Calculated properties

compound; symmetry; system; functional; remark; result
Sc5AsSe4; Immm; -; DFT (r2SCAN); -; density of electronic states g(E) within roughly 0.2 eV on either side of the Fermi level 0.536 states/eV per atom
LaYFe2CSi2; Cm; +1.2% [010] uniaxial strain; r²SCAN+SOC; -; density of electronic states g(E) within roughly 0.2 eV on either side of the Fermi level 0.423 states/eV per atom
B2 PdAl; Pm-3m; (001) in-plane biaxial strain of +1.6%; DFT (LDA); -; "density of electronic states g(E) within roughly 0.2 eV on either side of the Fermi level 0.315 states/eV per atom; ⟨v_F⟩ 10.40 10⁵ m/s"
V2WS4Te2; P3m1; -; r²SCAN+D3(BJ); -; "density of electronic states g(E) within roughly 0.2 eV on either side of the Fermi level 0.309 states/eV per atom; DOS spin polarization near E_F -4.69 %; largest atomic spin magnetic moment 1.074 μ_B"
1T''-VTe2; -; -; v2-sregTM; -; density of electronic states g(E) within roughly 0.2 eV on either side of the Fermi level 0.544 states/eV per atom
Ti3NbC2N2; R3m; -; hybrid DFT (HSE06); -; density of electronic states g(E) within roughly 0.2 eV on either side of the Fermi level 0.296 states/eV per atom
Hf3Si5Ge; C2; fixed Ti3Si5Ge cell; r²SCAN+SOC; -; density of electronic states g(E) within roughly 0.2 eV on either side of the Fermi level 0.306 states/eV per atom
Hf2NbTe6; C2/m; -; vdW-DF; -; density of electronic states g(E) within roughly 0.2 eV on either side of the Fermi level 0.508 states/eV per atom
Co2AuSn; P4/mmm; (100) in-plane biaxial strain of -1%; MVS; -; "density of electronic states g(E) within roughly 0.2 eV on either side of the Fermi level 1.124 states/eV per atom; ⟨v_F⟩ 2.569 10⁵ m/s; DOS spin polarization near E_F -64.31 %; largest atomic spin magnetic moment 1.382 μ_B"
Ta2Mn3Al; P4/mmm; -; optB86b-vdW; -; "density of electronic states g(E) within roughly 0.2 eV on either side of the Fermi level 0.951 states/eV per atom; DOS spin polarization near E_F -76.40 %; largest atomic spin magnetic moment 0.862 μ_B"
TiFe4Zn; F-43m; -; DFT (PBEsol); doubtful; "density of electronic states g(E) within roughly 0.2 eV on either side of the Fermi level 0.639 states/eV per atom; DOS spin polarization near E_F 10.96 %; largest atomic spin magnetic moment 1.589 μ_B"
Ta; Im-3m; -; BEEF-vdW; -; "density of electronic states g(E) within roughly 0.2 eV on either side of the Fermi level 1.387 states/eV per atom; ⟨v_F⟩ 5.726 10⁵ m/s"
TiAl7; Fm-3m; -; HSEsol; -; "density of electronic states g(E) within roughly 0.2 eV on either side of the Fermi level 0.534 states/eV per atom; elastic tensor component C11 142.2 GPa; elastic tensor component C12 80.64 GPa"
Sc2TiZnN; P4/mmm; -; DFT (PBEsol); -; density of electronic states g(E) within roughly 0.2 eV on either side of the Fermi level 0.486 states/eV per atom
ZnInF6; R-3; -; DFT (LDA); -; density of electronic states g(E) within roughly 0.2 eV on either side of the Fermi level 1.328 states/eV per atom
HfWSe4; P2/m; -; r²SCAN+rVV10; -; "density of electronic states g(E) within roughly 0.2 eV on either side of the Fermi level 0.512 states/eV per atom; modulus of rigidity (Hill average) 29.30 GPa; VRH Young's modulus 70.77 GPa; ν (Hill average) 0.208"
ZrMnZn3Hg; R3m; -; hybrid DFT (HSE06); -; "density of electronic states g(E) within roughly 0.2 eV on either side of the Fermi level 0.433 states/eV per atom; DOS spin polarization near E_F -22.52 %; largest atomic spin magnetic moment 4.011 μ_B"
Co2AuCu2In; P3m1; P = 16 GPa; DFT (PBEsol); -; "density of electronic states g(E) within roughly 0.2 eV on either side of the Fermi level 0.983 states/eV per atom; DOS spin polarization near E_F -53.50 %; largest atomic spin magnetic moment 0.928 μ_B"
Pt6PbAl; P4/mmm; -; DFT (r2SCAN); -; "density of electronic states g(E) within roughly 0.2 eV on either side of the Fermi level 0.508 states/eV per atom; modulus of rigidity (Hill average) 64.30 GPa; VRH Young's modulus 175.1 GPa; elastic tensor component C11 281.6 GPa; elastic tensor component C12 189.5 GPa; elastic tensor component C13 168.0 GPa"
Ni2CuAl; P4/mmm; -; HISS; -; "density of electronic states g(E) within roughly 0.2 eV on either side of the Fermi level 0.163 states/eV per atom; ⟨v_F⟩ 7.209 10⁵ m/s; modulus of rigidity (Hill average) 76.07 GPa; VRH Young's modulus 200.1 GPa; elastic tensor component C11 264.6 GPa; elastic tensor component C12 102.0 GPa"
VPt3Zn2; P4/mmm; +1.6% biaxial strain in the (001) plane, other dimensions held; OFR2; -; density of electronic states g(E) within roughly 0.2 eV on either side of the Fermi level 0.560 states/eV per atom
TiNbMo3Al3; Pmm2; +4.5% shear strain between [100] and [001]; v2-sregTM; -; density of electronic states g(E) within roughly 0.2 eV on either side of the Fermi level 0.662 states/eV per atom
RePtS2Se2; Cm; -; rev-vdW-DF2; -; density of electronic states g(E) within roughly 0.2 eV on either side of the Fermi level 0.658 states/eV per atom
WRu5; P-62m; -; DFT (r2SCAN); -; density of electronic states g(E) within roughly 0.2 eV on either side of the Fermi level 0.716 states/eV per atom